B2GP-PLYP-D3(BJ)//ωB97X-D3(BJ) predicts that the gas-phase dissociative electron attachment e⁻ + Zn(OH)(Me-amd) → Zn(OH) + Me-amd⁻ (Me-amd: N,N'-dimethylacetamidinato) (remark: not checked against measurements) has a 0 K thermochemical threshold energy of 1.98 eV. CCSD(T)//ωB97X-D3(BJ) predicts that electron ionization of gaseous Ta(OH)$_{2}$ with neutral loss of Ta(OH) to leave OH⁺ and 2 free electrons (remark: not checked against measurements; a ground state's spin is unsure; spin-contaminated) has a 0 K thermochemical threshold energy of 18.74 eV. PBE0-D3(BJ)//ωB97X-D3(BJ) gives the gas-phase dissociative electron attachment e⁻ + MoCl4(OMe) → MoCl3(OMe) + Cl⁻ (remark: not checked against measurements) a 0 K thermochemical threshold energy of -1.14 eV. CCSD(T)//ωB97X-D3(BJ) predicts that the gas-phase dissociative electron attachment e⁻ + PS → P⁻ + S (remark: not checked against measurements) has a 0 K thermochemical threshold energy of 3.65 eV.